DFT results

| crystal | space group | method | result |
|---|---|---|---|
| trigonal RbK₃(SeO₃)₂ | P3̄, #147 | DFT-r2SCAN | electron DOS mass m_de 2.2 mₑ; effective density of states for electrons at T = 300 K 8.2e+19 cm^-3; energy offset of the second conduction band from the first 0.53 eV; hole effective mass m_p* 5.0 mₑ; hole density-of-states effective mass 4.1 mₑ; effective DOS N_v (T = 300 K) 2.1e+20 cm^-3 |
| orthorhombic KCuZrSe₃ | Cmcm, #63 | DFT-r2SCAN | electron DOS mass m_de 1.9 mₑ; effective density of states for electrons at T = 300 K 6.8e+19 cm^-3; energy offset of the second conduction band from the first 0.00 eV; hole effective mass m_p* 0.48 mₑ; hole density-of-states effective mass 0.91 mₑ; effective DOS N_v (T = 300 K) 2.2e+19 cm^-3 |
| tetragonal Tl₂ZrCl₅F | I4mm, #107 | r2SCAN+rVV10 | electron DOS mass m_de 2.2 mₑ; effective density of states for electrons at T = 300 K 8.4e+19 cm^-3; energy offset of the second conduction band from the first 0.47 eV; hole effective mass m_p* 0.94 mₑ; hole density-of-states effective mass 0.99 mₑ; effective DOS N_v (T = 300 K) 2.5e+19 cm^-3 |
| AgV2(P2O7)2 | P-1 | r2SCAN+U | electron DOS mass m_de 7.9 mₑ; effective density of states for electrons at T = 300 K 5.6e+20 cm^-3; energy of the next same-spin conduction band above the lowest conduction band 0.05 eV; energy offset to the CBM of the other spin channel 0.92 eV; hole effective mass m_p* 4.4 mₑ; hole density-of-states effective mass 4.6 mₑ |
| triclinic Na₄MoO₅ | P1̄, #2 | DFT-r2SCAN | electron DOS mass m_de 15 mₑ; effective density of states for electrons at T = 300 K 1.4e+21 cm^-3; energy offset of the second conduction band from the first 0.00 eV; hole density-of-states effective mass 25 mₑ; effective DOS N_v (T = 300 K) 3.1e+21 cm^-3; valence-band separation E_v1 − E_v2 0.00 eV |
| monoclinic K₃CeSb₂Te₆ | C2/m, #12 | r2SCAN+rVV10 | electron DOS mass m_de 3.6 mₑ; effective density of states for electrons at T = 300 K 1.7e+20 cm^-3; energy of the next same-spin conduction band above the lowest conduction band 0.00 eV; energy offset to the CBM of the other spin channel 0.10 eV; hole density-of-states effective mass 20 mₑ; effective DOS N_v (T = 300 K) 2.2e+21 cm^-3 |
| FeIn2SnO6 | P1 | r2SCAN+U | electron DOS mass m_de 0.24 mₑ; effective density of states for electrons at T = 300 K 2.9e+18 cm^-3; energy of the next same-spin conduction band above the lowest conduction band 2.97 eV; hole density-of-states effective mass 29 mₑ; effective DOS N_v (T = 300 K) 3.9e+21 cm^-3; splitting between the top valence band and the next same-spin band 1.12 eV |
| tetragonal Ca₅Sb₃F | I4/mcm, #140 | r2SCAN+rVV10 | electron DOS mass m_de 1.3 mₑ; effective density of states for electrons at T = 300 K 3.8e+19 cm^-3; energy offset of the second conduction band from the first 0.32 eV; hole effective mass m_p* 0.36 mₑ; hole density-of-states effective mass 0.70 mₑ; effective DOS N_v (T = 300 K) 1.5e+19 cm^-3 |
| cubic K₆YbBr₈ | Fm3̄m, #225 | r2SCAN+rVV10 | electron DOS mass m_de 0.39 mₑ; effective density of states for electrons at T = 300 K 6.1e+18 cm^-3; energy offset of the second conduction band from the first 1.05 eV; valence-band separation E_v1 − E_v2 0.00 eV |
| tetragonal Cs₂CuCdCl₆ | I4/mmm, #139 | r2SCAN+rVV10 | electron DOS mass m_de 7.0 mₑ; effective density of states for electrons at T = 300 K 4.6e+20 cm^-3; energy of the next same-spin conduction band above the lowest conduction band 2.46 eV; hole effective mass m_p* 1.1 mₑ; hole density-of-states effective mass 1.3 mₑ; effective DOS N_v (T = 300 K) 3.9e+19 cm^-3 |
| orthorhombic Sc₃TaO₇ | Cmcm, #63 | DFT-r2SCAN | electron DOS mass m_de 1.4 mₑ; effective density of states for electrons at T = 300 K 4e+19 cm^-3; energy offset of the second conduction band from the first 0.36 eV; hole effective mass m_p* 1.8 mₑ; hole density-of-states effective mass 1.9 mₑ; effective DOS N_v (T = 300 K) 6.5e+19 cm^-3 |
| triclinic ZnInGaTe₂Se₂ | P1, #1 | r2SCAN+rVV10 | electron DOS mass m_de 0.16 mₑ; effective density of states for electrons at T = 300 K 1.6e+18 cm^-3; energy offset of the second conduction band from the first 0.88 eV; hole effective mass m_p* 0.61 mₑ; hole density-of-states effective mass 1.8 mₑ; effective DOS N_v (T = 300 K) 6.3e+19 cm^-3 |
| hexagonal Ba₄OBr₆ | P6₃mc, #186 | r2SCAN+rVV10 | electron DOS mass m_de 0.53 mₑ; effective density of states for electrons at T = 300 K 9.6e+18 cm^-3; energy offset of the second conduction band from the first 0.08 eV; hole effective mass m_p* 11 mₑ; hole density-of-states effective mass 13 mₑ; effective DOS N_v (T = 300 K) 1.2e+21 cm^-3 |
| rhombohedral CuTaO₃ | R3̄, #148 | DFT-r2SCAN | electron DOS mass m_de 9.0 mₑ; effective density of states for electrons at T = 300 K 6.8e+20 cm^-3; energy offset of the second conduction band from the first 0.15 eV; hole effective mass m_p* 9.9 mₑ; hole density-of-states effective mass 22 mₑ; effective DOS N_v (T = 300 K) 2.5e+21 cm^-3 |
| monoclinic Ba₃RhO₆ | C2/m, #12 | DFT-r2SCAN | electron DOS mass m_de 2.1 mₑ; effective density of states for electrons at T = 300 K 7.4e+19 cm^-3; energy of the next same-spin conduction band above the lowest conduction band 0.23 eV; hole effective mass m_p* 2.8 mₑ; hole density-of-states effective mass 2.5 mₑ; effective DOS N_v (T = 300 K) 1e+20 cm^-3 |
| monoclinic HfO₂ | C2/m, #12 | DFT-r2SCAN | electron DOS mass m_de 3.3 mₑ; effective density of states for electrons at T = 300 K 1.5e+20 cm^-3; energy offset of the second conduction band from the first 0.26 eV; hole effective mass m_p* 6.4 mₑ; hole density-of-states effective mass 11 mₑ; effective DOS N_v (T = 300 K) 9.2e+20 cm^-3 |
| triclinic PON | P1, #1 | DFT-r2SCAN | electron DOS mass m_de 1.2 mₑ; effective density of states for electrons at T = 300 K 3.1e+19 cm^-3; energy offset of the second conduction band from the first 0.00 eV; hole effective mass m_p* 8.2 mₑ; hole density-of-states effective mass 6.9 mₑ; effective DOS N_v (T = 300 K) 4.6e+20 cm^-3 |
| monoclinic C₁₂H₈N₂O₄Pd | P2₁/c, #14 | r2SCAN+rVV10 | electron DOS mass m_de 2.8 mₑ; effective density of states for electrons at T = 300 K 1.2e+20 cm^-3; energy offset of the second conduction band from the first 0.00 eV; hole effective mass m_p* 2.4 mₑ; hole density-of-states effective mass 7.0 mₑ; effective DOS N_v (T = 300 K) 4.6e+20 cm^-3 |
| C16H17CuNO4S | P-1 | r2SCAN+rVV10 | electron DOS mass m_de 16 mₑ; effective density of states for electrons at T = 300 K 1.6e+21 cm^-3; energy of the next same-spin conduction band above the lowest conduction band 1.52 eV; hole effective mass m_p* 7.1 mₑ; hole density-of-states effective mass 5.9 mₑ; effective DOS N_v (T = 300 K) 3.6e+20 cm^-3 |
| orthorhombic SO₃ | Ama2, #40 | r2SCAN+rVV10 | electron DOS mass m_de 1.3 mₑ; effective density of states for electrons at T = 300 K 3.9e+19 cm^-3; energy offset of the second conduction band from the first 2.23 eV; hole effective mass m_p* 9.9 mₑ; hole density-of-states effective mass 21 mₑ; effective DOS N_v (T = 300 K) 2.4e+21 cm^-3 |
| CsGaH2 | Pnma | DFT-r2SCAN | electron DOS mass m_de 1.3 mₑ; effective density of states for electrons at T = 300 K 3.8e+19 cm^-3; energy offset of the second conduction band from the first 0.00 eV; hole effective mass m_p* 0.27 mₑ; hole density-of-states effective mass 0.88 mₑ; effective DOS N_v (T = 300 K) 2.1e+19 cm^-3 |
| monoclinic Rb₂PbNpS₄ | P2/m, #10 | r2SCAN+rVV10 | electron DOS mass m_de 12 mₑ; effective density of states for electrons at T = 300 K 1.1e+21 cm^-3; energy of the next same-spin conduction band above the lowest conduction band 0.03 eV; hole effective mass m_p* 0.92 mₑ; hole density-of-states effective mass 1.4 mₑ; effective DOS N_v (T = 300 K) 4e+19 cm^-3 |
| AlGeSe3 | P-31m | r2SCAN+rVV10 | electron DOS mass m_de 0.19 mₑ; effective density of states for electrons at T = 300 K 2e+18 cm^-3; energy offset of the second conduction band from the first 0.67 eV; hole effective mass m_p* 1.0 mₑ; hole density-of-states effective mass 4.5 mₑ; effective DOS N_v (T = 300 K) 2.4e+20 cm^-3 |
| monoclinic Cs₂TaClF₆ | C2/m, #12 | DFT-r2SCAN | electron DOS mass m_de 24 mₑ; effective density of states for electrons at T = 300 K 2.9e+21 cm^-3; energy offset of the second conduction band from the first 0.00 eV; hole effective mass m_p* 40 mₑ; hole density-of-states effective mass 27 mₑ; effective DOS N_v (T = 300 K) 3.5e+21 cm^-3 |